Simulation summary

When S5 Se1 Ta1 Zr2 (space group P3m1, No. 156) is calculated with rVV10, the density of states within about 0.2 eV of the Fermi level is 0.436 states/eV per atom, the shear modulus (Hill average) is 21.45 GPa, the Young's modulus (Hill average) is 55.47 GPa, the elastic constant C11 is 142.9 GPa, the elastic constant C12 is 54.27 GPa and the elastic constant C13 is 11.10 GPa.

When Hf2 Ti1 (space group Cmmm, No. 65) is calculated with r2SCAN+SOC, the density of states within about 0.2 eV of the Fermi level is 1.781 states/eV per atom.

When D019 Ni3Sn (+1.6% biaxial strain in (10-10), no Poisson relaxation) is calculated with r2SCAN, the density of states within about 0.2 eV of the Fermi level is 0.613 states/eV per atom, the energy relative to the unstrained cell is 8.363 meV/atom and the mean in-plane stress, positive in tension is 6.338 GPa.

When Co3 Cu1 Nb1 Ta1 (space group R3m, No. 160) (+3% biaxial strain in (0001), no Poisson relaxation) is calculated with r2SCAN+SOC, the density of states within about 0.2 eV of the Fermi level is 1.074 states/eV per atom, the energy relative to the unstrained cell is 37.11 meV/atom and the mean in-plane stress, positive in tension is 14.56 GPa.

When Ag1 Ba1 Ga1 Zn2 (space group Imm2, No. 44) (at a pressure of 2 GPa) is calculated with vdW-DF3-opt1, the density of states within about 0.2 eV of the Fermi level is 0.494 states/eV per atom.

We ran r2SCAN on Sr3MgO (space group Pm-3m) and found that its density of states within about 0.2 eV of the Fermi level is 0.700 states/eV per atom, its Drude plasma energy (mean over directions) is 3.112 eV and its resistivity times mean free path, ρλ (mean over directions) is 21.44 10⁻¹⁶ Ω m².

We ran HSE12+SOC on ZrPt7 (space group Fm-3m) and found that its density of states within about 0.2 eV of the Fermi level is 0.622 states/eV per atom.

When C3 Ti1 V1 W1 (space group P3m1, No. 156) is calculated with HSE12s, the density of states within about 0.2 eV of the Fermi level is 0.351 states/eV per atom.

We ran HISS+SOC on Pt6InAl (space group P4/mmm) and found that its density of states within about 0.2 eV of the Fermi level is 0.487 states/eV per atom.

When RhCo5 (space group P4/mmm) is calculated with TM, the density of states within about 0.2 eV of the Fermi level is 1.070 states/eV per atom, the spin polarisation near the Fermi level is -61.91 % and the largest spin moment on one atom is 1.833 μB.

When TaCoCu4 (space group F-43m) is calculated with PBEsol, the density of states within about 0.2 eV of the Fermi level is 0.413 states/eV per atom, the shear modulus (Hill average) is 80.78 GPa, the Young's modulus (Hill average) is 214.6 GPa, the elastic constant C11 is 335.7 GPa, the elastic constant C12 is 145.2 GPa and the elastic constant C44 is 72.35 GPa.

We ran r2SCAN on L12 Pt3Ag (space group Pm-3m, No. 221) and found that its density of states within about 0.2 eV of the Fermi level is 0.855 states/eV per atom.